Computed values

compound & space group & functional & density of states within about 0.2 eV of the Fermi level [states/eV per atom] & mean Fermi velocity [10⁵ m/s] \\
\hline
BaPdAgIn intermetallic & R3m & TPSS & 0.577 & 5.612 \\